Simulation summary

crystal  space group  functional  calculated smallest direct gap [eV]
In2AlBZrO6  R3m, no. 160  GW (G₀W₀@PBE)  3.505